r²SCAN gives a (001) slab of LiBa2AlS4 (P2_1/m, #11) (thickness t = 15.6 Å) an E_vac − E_VBM of 4.3 eV.

r²SCAN gives a silver substitutional on copper (Ag_Cu) (site 1 of 2) in Hf2Cu3Ga (Fmmm, #69) (16.7% Ag-doped) an a of 5.992 angstrom, a b of 8.553 angstrom, a unit-cell edge length c of 14.94 angstrom, a mean distance between the dopant and its 3 nearest neighbours of 2.555 angstrom and an atomic volume change ΔΩ/Ω0 of 2.936 %.

PET-OMAD-S (machine-learned potential) predicts that ScHfAu4 (P4/mmm, #123) has a G_VRH of 48.73 GPa, a VRH Young's modulus of 131.4 GPa, an elastic modulus C11 of 168.1 GPa, an elastic modulus C12 of 146.2 GPa, an elastic modulus C13 of 102.5 GPa and an elastic modulus C33 of 271.1 GPa.

HSE06 predicts that a (11-20) slab of Rh2CoAl (P3m1, #156) (thickness t = 5.4 Å) (remark: doubtful: it includes the strain energy of another functional's geometry) has a γ_surf of 1.9 J m⁻².

MACE-MPA-0 (machine-learned potential) gives the (100) surface of MnFe7 (Cmmm) (6.9 Å film) a γ_surf of 2.6 J m⁻².

PBEsol gives a (100) slab of MnFeHfSi2 (I-4m2, #119) (thickness t = 5.5 Å) an electronic density of states near the Fermi level (within about 0.2 eV) of 0.932 states/eV per atom, a spin polarization near the Fermi level of -17.21 % and a maximum local spin moment of 2.261 μB.

optPBE-vdW gives the (010) surface of Ba2AlSiP (P21/m) (4.3 Å film) an E_vac − E_CBM of 2.2 eV.

r²SCAN predicts that a neutral native scandium interstitial (Sc_i) in Sc2Rh5P2 (P4/mmm, #123) (cell size N_atoms = 36) has a maximum atomic displacement in the host lattice of 1.080 angstrom.

r²SCAN+D3(BJ)-ATM gives Se substituting for Cl in Ba2AuO2Cl (R-3m) (1 in 7) a ΔE_sub of 3.0 eV.

HSE06+D3(BJ) gives a sheet of ordered GaSe0.75S0.25 (C2/m, #12) (layer number N = 1) a computed Eg of 3.0 eV.

r²SCAN gives Ni substituting for Ge in Mg3CuAl3Ge2 (P31m) (1 in 6) an a of 6.669 angstrom, a unit-cell edge length c of 3.954 angstrom, a mean distance between the dopant and its 9 nearest neighbours of 2.639 angstrom and an atomic volume change ΔΩ/Ω0 of -1.787 %.

HSE06 gives a neutral magnesium-on-cadmium antisite defect (Mg_Cd) (site 1 of 3) in MgCd5Te6 (P2, #3) (cell size N_atoms = 24) a computed largest energy gap near the Fermi level of 1.908 eV and a computed highest occupied to lowest unoccupied eigenvalue gap of 1.908 eV.